baddeleyite-type hafnium oxide, Hf-site Re (Re_Hf), μ_tot(q = -4) = 1 μB, μ_tot(q = -5) = 0 μB / DD-r2SCAN (remark: an unsure charge correction) / mass-weighted displacement ΔQ between the charge states (-4/-5) 2.37 amu^½ Å / largest displacement of an atom between the charge states (-4/-5) 0.12 Å